Computed values

When a Cr substitutional on Nb in Nb2AlC MAX phase (sublattice concentration 1/16) is calculated with r2SCAN, the lattice constant a is 3.095 Å, the lattice constant c is 13.84 Å, the mean distance from the doped site to its 3 nearest neighbours is 2.037 Å and the change in volume per atom is -1.386 %.
We ran r2SCAN on a Nb substitutional on Ti in tetragonal TiW7 [P-4m2, tetragonal] (sublattice concentration 1/4) and found that its lattice constant a is 5.069 Å, its lattice constant c is 5.033 Å, its mean distance from the doped site to its 14 nearest neighbours is 2.949 Å and its change in volume per atom is 0.399 %.
We ran r2SCAN on a Cd substitutional on Ga (site 1 of 5) in trigonal Ga5AlN5As [P3m1, trigonal] (sublattice concentration 1/20) and found that its lattice constant a is 3.298 Å, its lattice constant c is 16.53 Å, its mean distance from the doped site to its 4 nearest neighbours is 2.195 Å and its change in volume per atom is 1.114 %.
We ran r2SCAN on W substituting for Nb in VTa2NbC4 [R-3m] (1 in 4) and found that its lattice constant a is 3.114 Å, its lattice constant c is 30.24 Å, its mean distance from the doped site to its 6 nearest neighbours is 2.211 Å and its change in volume per atom is -0.572 %.
When a Co substitutional on Pt in tetragonal MgPtIn4 [I4/mcm, tetragonal] (sublattice concentration 1/4) is calculated with r2SCAN, the lattice constant a is 6.888 Å, the lattice constant c is 11.04 Å, the mean distance from the doped site to its 10 nearest neighbours is 2.787 Å and the change in volume per atom is -1.365 %.
When PdTi2Ge2 [P4/mbm] is calculated with r2SCAN, the lattice constant a is 6.449 Å and the lattice constant c is 3.783 Å.
We ran PBEsol on a (110) slab of WRh8 (~11 Å slab cut parallel to the {100} planes of the cubic parent structure) and found that its lattice constant a is 3.796 Å, its lattice constant b is 11.40 Å, its mean distance to the nearest neighbour is 2.627 Å and its height between the outermost atoms is 9.356 Å.
We ran r2SCAN on AuCu6Ga [P-6m2] and found that its lattice constant a is 5.250 Å and its lattice constant c is 4.248 Å.